1. tungsten (W) (Im-3m, No. 229), Rh_W at the unstable stacking fault along the 1/2[1-11] slip path on (110): RPBE on r²SCAN geometries (remark: not checked against measurements) E_seg at the site nearest the fault plane, negative for binding -0.987 eV
2. rhodium (Rh) (Fm-3m, No. 225), B interstitial at the (111) intrinsic stacking fault: r2SCAN meta-GGA (remark: not checked against measurements) segregation energy at the lowest-energy site in the fault (negative = bound) 0.235 eV, segregation energy at the lowest-energy site near the fault (negative = bound) 0.023 eV
3. Ru (Fm-3m), Sc on Ru's site at the coherent twin boundary on (111): PBEsol on r²SCAN geometries (remark: not checked against measurements; the reference site may not be converged) E_seg at the site nearest the fault plane, negative for binding 0.193 eV, segregation energy at the lowest-energy site near the fault (negative = bound) -0.119 eV
4. In in place of one Si atom 0.6 Å below the Ni-terminated δ-Ni2Si(100) surface, axes b < a < c, In relaxes off the site: BEEF-vdW on rescaled rev-vdW-DF2 geometries (remark: the same calculation in rev-vdW-DF2 missed its lab check on pure metals; run without spin, though it may be magnetic) ΔE_seg (this site minus the equivalent site at 3.5 Å depth) -1.08 eV
5. molybdenum (Mo) (Im-3m, No. 229), substitutional As solute on the Mo site at a coherent (112) twin boundary: RPBE on r²SCAN geometries (remark: not checked against measurements) E_seg at the site nearest the fault plane, negative for binding -0.156 eV, segregation energy at the lowest-energy site near the fault (negative = bound) -0.342 eV
6. one Hf atom filling a single Si vacancy in the uppermost plane of the Co/Si-terminated CoSi (100) facet: r²SCAN+rVV10 on rescaled rev-vdW-DF2 geometries (remark: the same calculation in rev-vdW-DF2 missed its lab check on pure metals; the slab may have a lower magnetic state) ΔE_seg (this site minus the equivalent site at 4.4 Å depth) -1.02 eV
7. gallium arsenide (GaAs) (F-43m, No. 216), Al substituting for Ga at the (110) antiphase boundary, translated along the interface relative to the ideal geometry, total charge 0: r²SCAN (VASP) (remark: not checked against measurements) E_seg at the site nearest the fault plane, negative for binding 0.266 eV, segregation energy at the lowest-energy site near the fault (negative = bound) 0.003 eV
8. BN (F-43m), Al on B's site at the intrinsic stacking fault on (111), charge 0: PBEsol on r²SCAN geometries (remark: not checked against measurements) E_seg at the site nearest the fault plane, negative for binding -0.311 eV
9. RuAl (Pm-3m), Al vacancy at the antiphase boundary on (110), with a shift of 1/2[1-11], after sliding sideways from the ideal structure: PBEsol on r²SCAN geometries (remark: not checked against measurements; the reference site may not be converged) E_seg at the site nearest the fault plane, negative for binding -0.997 eV
10. zinc oxide (ZnO) (P6_3mc, No. 186), selenium on the oxygen site at the (10-10) inversion domain boundary (IDB*), charge state 0: r2SCAN meta-GGA (remark: not checked against measurements) E_seg at the site nearest the fault plane, negative for binding 0.049 eV, segregation energy at the lowest-energy site near the fault (negative = bound) -0.012 eV
11. aluminum arsenide (AlAs) (F-43m, No. 216), Be_Al at the (111) intrinsic stacking fault, charge state -1: HSE06 on r²SCAN geometries (remark: not checked against measurements) dopant segregation energy at the site closest to the fault plane, taken from the side of the polar fault with the lower dopant energy, negative values meaning segregation is favored 0.049 eV, dopant segregation energy at the most favorable site near the fault, taken from the side of the polar fault with the lower dopant energy, negative values meaning segregation is favored 0.022 eV
12. one antimony atom incorporated on the tantalum sublattice of TaSi2 at 1.2 Å below the silicon-terminated (10-12) face, antimony relaxes away from the ideal site: r²SCAN+rVV10 on rescaled rev-vdW-DF2 geometries (remark: the same calculation in rev-vdW-DF2 missed its lab check on pure metals; reference state: metastable, as a structure with a displaced host atom lies lower) ΔE_seg (this site minus the equivalent site at 4.2 Å depth) -3.68 eV
13. germanium (Ge) (Fd-3m, No. 227), aluminum at a substitutional germanium site at the extrinsic stacking fault on the (111) plane, charge state 0, with its electron or hole retained, as under heavy doping: r²SCAN (VASP) (remark: not checked against measurements) E_seg at the site nearest the fault plane, negative for binding -0.024 eV
14. AlN (F-43m), Y on Al's site at the intrinsic stacking fault on (111), charge 0: r²SCAN (VASP) (remark: not checked against measurements) E_seg at the site nearest the fault plane, negative for binding -0.067 eV, segregation energy at the lowest-energy site near the fault (negative = bound) -0.142 eV, change in the fault energy per 1% of sites (of the Al sites, estimated for a dilute random solution) -8.0 mJ/m²
15. Ir (Fm-3m), Ir vacancy at the intrinsic stacking fault on (111): r2SCAN meta-GGA (remark: not checked against measurements) E_seg at the site nearest the fault plane, negative for binding -0.438 eV
16. aluminum phosphide (AlP) (F-43m, No. 216), H interstitial at the (111) intrinsic stacking fault, charge state +1: HSE06 on r²SCAN geometries (remark: not checked against measurements; the reference site may not be converged) minimum segregation energy over sites in the planar fault, for the side of the polar fault on which the defect has the lower energy, negative if bound to the fault -0.073 eV, dopant segregation energy at the most favorable site near the fault, taken from the side of the polar fault with the lower dopant energy, negative values meaning segregation is favored -0.088 eV